Simulation summary

[transition-state theory on ωB97M-V//PBE0-D3(BJ) with Lindemann falloff] gas-phase reaction Si(CH3)3(N(C(CH3)(NCH3))(CH3)) → Si(CH2)(CH3)(N(C(CH3)(NCH3))(CH3)) + CH4 (remark: this method missed its lab check on main-group rates): log10 k(T, p) in s⁻¹ for T = 300 °C, p = 100 Pa, bath gas N2 = -16.5